DFT results

InGa2S4 (space group Pm, monoclinic)
functional: PET-OMat-S (machine-learned potential)
remark: doubtful: it includes the strain energy of another functional's geometry
mixing energy relative to In3S4 and Ga3S4 in the R-3m structure: 9.497 meV/atom